First-principles data

[r2SCAN+D3(BJ)] monoclinic CoO4Rh (P2/m, no. 10) (remark: doubtful: the cell and its end members may not have kept one structure): energy of mixing ΔE_mix (reference states: CoO2 and RhO2, both in space group R-3m) = 19.35 meV per atom
[HSE06] rhombohedral MoNi4 (R-3m, no. 166) (remark: doubtful: the cell isn't fully relaxed): D(E) averaged from about 0.2 eV below to about 0.2 eV above EF = 0.528 states/eV per atom, DOS spin polarization near EF = -23.55 %, largest local magnetic moment (spin contribution) = 0.982 Bohr magnetons
[HSE06] cubic AsCsK2 (Fm-3m, no. 225): cell volume per atom = 36.1 A^3/atom
[vdW-DF2] tetragonal CaHf2N4Sr (P4mm, no. 99) (remark: doubtful): effective mass of electrons = 0.39 m₀
[HSE06] orthorhombic AsBe2PRa (Cmcm, no. 63): computed band gap = 0.93 eV
[SevenNet-0 (machine-learned potential)] tetragonal Ge2V2Y (I4/mmm, no. 139): formation energy = -0.58 eV per atom
[r2SCAN] C15 Cr2Ti, +1% uniaxial strain along [111]: lowest zone-center optical phonon frequency (negative if imaginary) = 234.0 1/cm
[r2SCAN] A15 AuTa3, +0.5% biaxial strain in the (001) plane: D(E) averaged from about 0.2 eV below to about 0.2 eV above EF = 1.385 states/eV per atom, ΔE vs. the undeformed cell = 1.192 meV per atom, mean in-plane stress σ∥ (positive = tensile) = 2.248 GPa